Simulation summary

[ωB97M(2) with measured sublimation enthalpies] reaction RhCp(CO)2(g) + 5/4 O2(g) → Rh(s) + 3/4 CpH(g) + CO2(g) + 9/4 CO(g) + 1/4 H2O(g) (remark: the same calculation in ωB97M-V missed its lab check): reaction enthalpy at 298 K = -4.22 eV